First-principles data

[DFT-r2SCAN] CuKSe in P63/mmc: density ρ = 4.18 g/cm3, energy relative to competing phases = 8 meV per atom
[DFT-r2SCAN] PtCeSi in Imm2: density ρ = 10.05 g/cm3, energy relative to competing phases = 35 meV per atom, cohesive energy (E_coh) = 5.94 eV/atom, density of states at the Fermi level = 1.00 per eV per atom
[DFT-r2SCAN] ScCrO3 in Pnma: density ρ = 4.85 g/cm3, cohesive energy (E_coh) = 6.34 eV/atom
[DFT-r2SCAN] CaSr2TeO6 in P21/c: density ρ = 5.23 g/cm3, energy relative to competing phases = -39 meV per atom, cohesive energy (E_coh) = 5.12 eV/atom
[DFT-r2SCAN] K2Ge2O3 in I213: density ρ = 3.51 g/cm3, energy relative to competing phases = 57 meV per atom, cohesive energy (E_coh) = 4.17 eV/atom
[DFT-r2SCAN] PbZnCa in P63mc: density ρ = 6.98 g/cm3, energy relative to competing phases = -14 meV per atom, cohesive energy (E_coh) = 2.62 eV/atom, density of states at the Fermi level = 0.10 per eV per atom
[r2SCAN+D4] GeH4 in P212121: density ρ = 1.91 g/cm3, energy relative to competing phases = 100 meV per atom
[r2SCAN+U] FeO in P2/m: density ρ = 3.04 g/cm3; vs lab value: FeO (cubic, Fm-3m): density = 5700 kg/m³, or 5.7 g/cm³ (298 K)
[DFT-PBE] Os2Ta2Ti in R-3m: density ρ = 16.31 g/cm3, energy relative to competing phases = 123 meV per atom, cohesive energy (E_coh) = 8.03 eV/atom, density of states at the Fermi level = 0.61 per eV per atom
[r2SCANh] PdNa2H3 in Pmmm: density ρ = 2.97 g/cm3, energy relative to competing phases = 29 meV per atom
[DFT-r2SCAN] CuTe in Cmcm: density ρ = 6.42 g/cm3, cohesive energy (E_coh) = 3.12 eV/atom, density of states at the Fermi level = 0.34 per eV per atom; vs lab value: CuTe (Pmmn): cohesive energy = 578 kJ/mol (heats of formation); CuTe (orthorhombic, Pmmn): density = 7.09 g/cm³ (298 K)
[DFT-PBE] Zn17Lu2 in R-3m: density ρ = 8.07 g/cm3, energy relative to competing phases = -18 meV per atom, cohesive energy (E_coh) = 1.63 eV/atom, density of states at the Fermi level = 0.23 per eV per atom
[DFT-r2SCAN] Li6Ca3(BO3)4 in P312: density ρ = 2.57 g/cm3, energy relative to competing phases = 106 meV per atom, cohesive energy (E_coh) = 5.63 eV/atom
[DFT-PBE] NiCs3O2 in P42/mnm: density ρ = 4.69 g/cm3, energy relative to competing phases = 22 meV per atom, cohesive energy (E_coh) = 3.14 eV/atom, density of states at the Fermi level = 1.44 per eV per atom
[DFT-r2SCAN] W4P in P-4m2: density ρ = 16.58 g/cm3, energy relative to competing phases = 74 meV per atom, cohesive energy (E_coh) = 7.15 eV/atom, density of states at the Fermi level = 0.49 per eV per atom
[r2SCAN+rVV10] Cs2Hg5Br2Cl10 in C2/m: density ρ = 5.22 g/cm3, energy relative to competing phases = 10 meV per atom, cohesive energy (E_coh) = 2.26 eV/atom
[r2SCAN+D4] MoOCl4 in P-1: density ρ = 2.91 g/cm3, energy relative to competing phases = -26 meV per atom
[DFT-r2SCAN] WYLuO6 in P-1: density ρ = 8.29 g/cm3, energy relative to competing phases = 74 meV per atom, cohesive energy (E_coh) = 6.95 eV/atom
[DFT-r2SCAN] TaON in I41md: density ρ = 8.93 g/cm3, energy relative to competing phases = 74 meV per atom, cohesive energy (E_coh) = 7.30 eV/atom
[r2SCAN+rVV10] AlLiCl4 in P21/c: density ρ = 2.09 g/cm3, cohesive energy (E_coh) = 3.73 eV/atom
[DFT-r2SCAN] MgMn2Ni4Al in P4/mmm: density ρ = 6.62 g/cm3, cohesive energy (E_coh) = 4.15 eV/atom, density of states at the Fermi level = 0.541 per eV per atom
[DFT-r2SCAN] D022 Pd3Ta in I4/mmm: density ρ = 13.68 g/cm3, cohesive energy (E_coh) = 5.55 eV/atom, density of states at the Fermi level = 0.33 per eV per atom
[DFT-PBE] Zr3N4 in P63/m: density ρ = 4.53 g/cm3, energy relative to competing phases = 121 meV per atom, cohesive energy (E_coh) = 7.09 eV/atom; vs lab value: Zr3N4 (cubic (c-Zr3N4), I-43d): density = 7.15 g/cm³
[DFT-r2SCAN] Tl2LiCsF6 in F-43m: density ρ = 6.85 g/cm3, energy relative to competing phases = 12 meV per atom, cohesive energy (E_coh) = 3.62 eV/atom